Computed values

| Compound | Symmetry | System | Functional | Remark | Result |
|---|---|---|---|---|---|
| MgTiIrPt | I-4m2 | Co substituting for Pt, 1 in 8 | HSE06 | - | density of states within about 0.4 eV of the Fermi energy 0.223 states/eV per atom |
| orthorhombic GeSiCSn | Pmc2_1, No. 26 | point defect Ga_{Si}, 1/8 substitution | r2SCAN | - | density of states within about 0.4 eV of the Fermi energy 0.080 states/eV per atom |
| tetragonal Co2Ge | P4/nmm, No. 129 | - | PBEsol | - | density of states within about 0.4 eV of the Fermi energy 1.116 states/eV per atom; degree of spin polarisation around EF -59.68 %; largest atomic spin magnetic moment 0.980 Bohr magnetons |
| tetragonal Ru3CuNi2Pt2 | I4mm, No. 107 | - | r2SCAN-L | - | density of states within about 0.4 eV of the Fermi energy 1.447 states/eV per atom |
| C14 Laves phase BaNa2 | P6_3/mmc, No. 194 | point defect In_{Na} (site 1 of 2), 1/24 substitution | HSE06 | - | density of states within about 0.4 eV of the Fermi energy 0.689 states/eV per atom |
| tetragonal AgAu4 | I4/m, No. 87 | - | HSE06 | - | density of states within about 0.4 eV of the Fermi energy 0.228 states/eV per atom |
| orthorhombic ZnPt3La4 | Pmm2, No. 25 | - | PBEsol | - | density of states within about 0.4 eV of the Fermi energy 0.804 states/eV per atom |
| cubic Zn4RuY | F-43m, No. 216 | neutral point defect Y_{Zn}, 24-atom supercell | PBEsol | - | density of states within about 0.4 eV of the Fermi energy 0.378 states/eV per atom |
| tetragonal Ga6ZrMg | P4/mmm, No. 123 | - | r2SCAN+SOC | - | density of states within about 0.4 eV of the Fermi energy 0.335 states/eV per atom |
| hexagonal AlWNb2C2 | P6_3mc, No. 186 | - | PBEsol | - | density of states within about 0.4 eV of the Fermi energy 0.394 states/eV per atom |
| trigonal VTaN | P3m1, No. 156 | - | HSEsol | - | density of states within about 0.4 eV of the Fermi energy 0.414 states/eV per atom |
| orthorhombic AlGaPdRu | Pmmm, No. 47 | - | r2SCAN+SOC | - | density of states within about 0.4 eV of the Fermi energy 0.288 states/eV per atom |
| D88 V5Si3 | - | point defect Sb_{Si}, 1/12 substitution | r2SCAN+rVV10 | doubtful | density of states within about 0.4 eV of the Fermi energy 0.699 states/eV per atom; degree of spin polarisation around EF -1.22 %; net spin magnetisation per cell 0.289 Bohr magnetons; largest atomic spin magnetic moment 0.917 Bohr magnetons |
| trigonal AlInLa | P31m, No. 157 | - | HSE06 | - | density of states within about 0.4 eV of the Fermi energy 0.481 states/eV per atom |
| Ca3Ni6Cu2Al | C2/m | - | HSE12 | - | density of states within about 0.4 eV of the Fermi energy 0.291 states/eV per atom |
| 1T-TiSe2 | P-3m1 | - | PBEsol | - | density of states within about 0.4 eV of the Fermi energy 0.399 states/eV per atom |
| monoclinic AgPdF4 | C2/c, No. 15 | point defect O_{F} (2-fold site), 1/16 substitution | r2SCAN | - | density of states within about 0.4 eV of the Fermi energy 0.398 states/eV per atom |
| tetragonal GaCo2Y2 | P4/mbm, No. 127 | - | r2SCAN | doubtful: it relaxed to a cell whose proportions differ from the given one's by over 8% | density of states within about 0.4 eV of the Fermi energy 0.803 states/eV per atom; degree of spin polarisation around EF -31.67 %; isotropic shear modulus μ (Hill approximation) 28.30 GPa; polycrystalline Young's modulus (Hill) 74.91 GPa; C11 90.58 GPa; C12 46.42 GPa |
| rhombohedral Ga4Mn | R-3m, No. 166 | point defect Cr_{Mn}, 1/6 substitution | r2SCAN | - | density of states within about 0.4 eV of the Fermi energy 0.244 states/eV per atom; degree of spin polarisation around EF -1.21 %; net spin magnetisation per cell 0.398 Bohr magnetons; largest atomic spin magnetic moment 1.904 Bohr magnetons |
| tetragonal AgSc3Mg4 | P4/mmm, No. 123 | point defect Ti_{Sc} (14-fold site), 1/12 substitution | PBEsol | - | density of states within about 0.4 eV of the Fermi energy 0.849 states/eV per atom; degree of spin polarisation around EF 0.98 %; net spin magnetisation per cell 0.207 Bohr magnetons; largest atomic spin magnetic moment 0.726 Bohr magnetons |
| rhombohedral Ti3ZrHfN5 | R3m, No. 160 | point defect C_{N} (site 3 of 5), C doping level: 5% | r2SCAN | - | density of states within about 0.4 eV of the Fermi energy 0.360 states/eV per atom |
| tetragonal AuPt3 | P4/mmm, No. 123 | point defect In_{Au}, In doping level: 25% | PBEsol | doubtful | density of states within about 0.4 eV of the Fermi energy 1.101 states/eV per atom |
| hexagonal Bi2MnHf3Sc3 | P-62m, No. 189 | neutral point defect Va_{Hf}, 27-atom supercell | PBEsol | - | density of states within about 0.4 eV of the Fermi energy 0.914 states/eV per atom; net spin magnetisation per cell 0.000 Bohr magnetons; largest atomic spin magnetic moment 0.000 Bohr magnetons; degree of spin polarisation around EF 0.36 % |
| monoclinic Al5Mo | C2/c, No. 15 | point defect Sr_{Mo}, 1/6 substitution | r2SCAN+D3(BJ) | - | density of states within about 0.4 eV of the Fermi energy 0.287 states/eV per atom |
| triclinic Ga2Al22Hf9Sc3 | P1, No. 1 | intermediate pair | PBEsol | - | density of states within about 0.4 eV of the Fermi energy 0.367 states/eV per atom |
| trigonal Mo15CuN16 | P3m1, No. 156 | - | r2SCAN | - | density of states within about 0.4 eV of the Fermi energy 0.401 states/eV per atom |
| CrIr2 | P-62m | - | r2SCAN+rVV10 | - | density of states within about 0.4 eV of the Fermi energy 0.897 states/eV per atom |
| tetragonal Ag2Mg6Ba | P4/mmm, No. 123 | - | PBEsol | - | density of states within about 0.4 eV of the Fermi energy 0.497 states/eV per atom |
| tetragonal MnCr4AgSe8 | I-4m2, No. 119 | point defect As_{Se} (next to 3 Cr and 1 Mn), 1/16 substitution | r2SCAN | - | density of states within about 0.4 eV of the Fermi energy 0.264 states/eV per atom; degree of spin polarisation around EF 64.97 %; net spin magnetisation per cell 31 Bohr magnetons; largest atomic spin magnetic moment 4.295 Bohr magnetons |
| trigonal Sn3Ta2S2Se8 | P3m1, No. 156 | point defect Br_{S} (next to 3 Ta), 1/6 substitution | LDA | - | density of states within about 0.4 eV of the Fermi energy 0.301 states/eV per atom |
| CuAl5 | P4/mmm | - | HSE06 | - | density of states within about 0.4 eV of the Fermi energy 0.296 states/eV per atom |
| Sc3PtAu2In3 | P31m | - | MS-PBEl | - | density of states within about 0.4 eV of the Fermi energy 0.422 states/eV per atom |